SnZnBaS4 (Ama2); r2SCAN+rVV10; ε(0): 8.6
Al4Au8Y (I4/mmm); the bands' velocities (r2SCAN, with PBEsol's spin-orbit correction); plasma frequency ωp (r²SCAN, with any spin-orbit correction): 4.54 eV
(100)-oriented AlZn10La surface (I41/amd); r2SCAN; surface energy γ: 1.10 J/m²
Zn5Nd2Ge3 (Amm2); r2SCAN (remark: 4f moments left out); net magnetic moment μ: 0.00 μB per atom
Sc10O6Se9 (P-1); r2SCAN+rVV10; shear modulus: 55 GPa; Young's modulus: 137 GPa
Al2MgO4 (Imma); DD-RSH-CAM; calculated energy gap: 8.73 eV
Mo2CF2 (P-3m1), temperature: 300; Boltzmann equation in r2SCAN+D4; mean relative phonon linewidth at 300 K (dispersion-corrected r2SCAN): 1.9 %; Wigner coherence term as a fraction of the total lattice thermal conductivity at 300 K (r2SCAN, Boltzmann transport): 1.46 %
Cs2Cd3Te4 (Ibam), (001) surface; r2SCAN+rVV10; surface energy γ: 0.29 J/m²
Lu2ScO3 (Pmmn); r2SCAN; calculated energy gap: 0.00 eV
Hg3Ba3Sb4 (I-43d); r2SCAN; volume: 32.5 A^3/atom
IrZrMgCa6 (P4/nmm); r2SCAN; formation energy: -0.20 eV atom⁻¹
Cu3RbSe2 (R-3m); HSE06; calculated energy gap: 0.98 eV